Calculated properties

Within rev-vdW-DF2, the reaction Ti(C2H5)CpCl2* → TiCpCl2* + C2H5* on Al-terminated γ-TiAl(110) (remark: the program warned about an electronic state) is found to have a length of the breaking Ti-C bond in the transition state of 3.89 angstrom, a TS imaginary mode frequency with a frozen slab (absolute value) of 118 cm⁻¹, a Q_ads^TS (Bader, net) of -1.98 e and an E_ZPE(TS) − E_ZPE(IS) of -0.05 eV. Within rev-vdW-DF2, the reaction Ti(CH3)2* → Ti(CH3)* + CH3* on Si-terminated C49-TiSi2(021) (axes a < c < b) is found to have a length of the breaking Ti-C bond in the transition state of 2.98 angstrom, a Q_ads^TS (Bader, net) of -0.21 e and an E_ZPE(TS) − E_ZPE(IS) of -0.01 eV.